NiSi, (100) surface slab, about 10 Å thick, with Ge for the outermost Si | DFT-LDA | density of states within about 0.2 eV of the Fermi level: 0.417 states/eV per atom
IrPtSi2 (space group P21/m), (010) surface, 7.2 Å film | PW91 | density of states within about 0.2 eV of the Fermi level: 0.430 states/eV per atom
ZrTi2N2O (space group I4mm), (110) surface, 4.4 Å film | GGA-PBEsol | density of states within about 0.2 eV of the Fermi level: 0.584 states/eV per atom
B2 AgSc | GGA-PBEsol | density of states within about 0.2 eV of the Fermi level: 0.836 states/eV per atom | mean Fermi velocity: 4.427 10⁵ m/s
hexagonal HfTe2 (space group P63mc) | PBE+D3(BJ) | density of states within about 0.2 eV of the Fermi level: 0.305 states/eV per atom
PdNiSi2 (space group Pmm2), (110) surface, 4.6 Å film | GGA-PBEsol | density of states within about 0.2 eV of the Fermi level: 0.293 states/eV per atom
cubic SnRh (space group P213), (001) facet, 5.1 Å film | GGA-PBEsol | density of states within about 0.2 eV of the Fermi level: 0.557 states/eV per atom
orthorhombic CdLa2Si (space group Amm2) | DFT-LDA | density of states within about 0.2 eV of the Fermi level: 1.075 states/eV per atom | mean Fermi velocity: 2.151 10⁵ m/s
orthorhombic Al4ZnAg2Pd (space group Amm2), (010) facet, 4.5 Å film | GGA-PBE | density of states within about 0.2 eV of the Fermi level: 0.503 states/eV per atom
Fe2SrAs2, (101) surface slab, about 8 Å thick, with Bi for the outermost As | DFT-LDA | density of states within about 0.2 eV of the Fermi level: 0.986 states/eV per atom | spin polarisation near the Fermi level: -14.37 % | largest spin moment on one atom: 2.109 μB
hexagonal diamond Sn, (0001) facet, 11.4 Å film, hydrogen-capped | GGA-PBEsol (remark: doubtful) | density of states within about 0.2 eV of the Fermi level: 0.022 states/eV per atom
monoclinic NbTe2, (010) facet, 5.4 Å film | GGA-PBE | density of states within about 0.2 eV of the Fermi level: 0.737 states/eV per atom
δ-WN, (11-20) facet, 14.3 Å film | r2SCAN meta-GGA | density of states within about 0.2 eV of the Fermi level: 0.470 states/eV per atom
LaCuCoGe2 (space group I-4m2), (100) surface, 8.3 Å film | GGA-PBEsol | density of states within about 0.2 eV of the Fermi level: 0.742 states/eV per atom | spin polarisation near the Fermi level: -12.23 %
tetragonal Si3CGe2 (space group I-4m2), (100) facet, 7.2 Å film | GGA-PBE | density of states within about 0.2 eV of the Fermi level: 0.246 states/eV per atom
cubic TlNa (space group Pm-3m) | PBE+D3(BJ) | density of states within about 0.2 eV of the Fermi level: 0.535 states/eV per atom | mean Fermi velocity: 9.717 10⁵ m/s
delafossite CoPdO2 (space group R-3m), (10-10) facet, 5.8 Å film | PW91 | density of states within about 0.2 eV of the Fermi level: 0.756 states/eV per atom
Al2Ni (space group P-3m1), (11-20) surface, 7.0 Å film | GGA-PBEsol (remark: doubtful: the k-mesh, or the interpolation on it, may be too coarse) | density of states within about 0.2 eV of the Fermi level: 0.541 states/eV per atom
hexagonal SnPt2Li (space group P63/mmc), (10-10) facet, 7.8 Å film | r²SCAN+SOC (remark: doubtful) | density of states within about 0.2 eV of the Fermi level: 0.418 states/eV per atom
monoclinic MoW4 (space group C2/m) | DFT-LDA | density of states within about 0.2 eV of the Fermi level: 0.470 states/eV per atom
PtNiSi2 (space group Pmc21) | GGA-PBEsol | density of states within about 0.2 eV of the Fermi level: 0.247 states/eV per atom
SrCu2As2 (space group I4/mmm) | GGA-PBEsol | density of states within about 0.2 eV of the Fermi level: 0.384 states/eV per atom
trigonal InAg3 (space group P-3m1) | rev-vdW-DF2 | density of states within about 0.2 eV of the Fermi level: 0.303 states/eV per atom | mean Fermi velocity: 11.03 10⁵ m/s
cubic MgSr (space group Pm-3m), (110) facet, 17.8 Å film | DFT-LDA | density of states within about 0.2 eV of the Fermi level: 1.000 states/eV per atom
rhombohedral Fe2O3 (space group R-3c), (0001) facet, 4.4 Å film | GGA-PBE | density of states within about 0.2 eV of the Fermi level: 1.118 states/eV per atom | spin polarisation near the Fermi level: -22.33 % | largest spin moment on one atom: 3.351 μB
monoclinic CoRu3 (space group C2/m), (001) facet, 9.1 Å film | r2SCAN meta-GGA | density of states within about 0.2 eV of the Fermi level: 1.069 states/eV per atom | spin polarisation near the Fermi level: 15.12 % | largest spin moment on one atom: 1.694 μB
Al2Ti, (010) surface slab, about 12 Å thick, with Co for the outermost Al | DFT-LDA | density of states within about 0.2 eV of the Fermi level: 0.997 states/eV per atom | largest spin moment on one atom: 0.000 μB
IrNiGeSi (space group Pmc21) | GGA-PBEsol | density of states within about 0.2 eV of the Fermi level: 0.319 states/eV per atom
WMoSi4, (100) film, about 8 Å thick ({001} on the underlying tetragonal axes), with Al for the outermost Si | DFT-LDA | density of states within about 0.2 eV of the Fermi level: 0.785 states/eV per atom
SrAl2Si2 (space group P-3m1), (10-11) surface, 6.5 Å film | PW91 (remark: doubtful) | density of states within about 0.2 eV of the Fermi level: 0.058 states/eV per atom
TiNiGe2 (space group Pmn21) | GGA-PBEsol | density of states within about 0.2 eV of the Fermi level: 0.422 states/eV per atom
NbWN2I2 (space group Cm) | PBE+D3(BJ) | density of states within about 0.2 eV of the Fermi level: 0.322 states/eV per atom